{"compound": "scandium sulfide (Sc5S2)", "space_group": "C2/c, no. 15", "system": "(001) facet, 9.3 Å film", "method": "HSE06", "work function [eV]": 3.38}
{"compound": "intermetallic MgIr2Sn2", "space_group": "P-3m1, no. 164", "system": "(0001) facet, 10.8 Å film", "method": "r2SCAN", "work function [eV]": 4.69}
{"compound": "intermetallic LaYAgAl", "space_group": "P4mm, no. 99", "system": "(110) facet, 7.6 Å film", "method": "v2-sregTM", "work function [eV]": 3.24}
{"compound": "magnesium zirconium nitride (MgZr2N)", "space_group": "R3m, no. 160", "system": "(11-20) facet, 6.5 Å film", "method": "PBEsol", "work function [eV]": 3.08}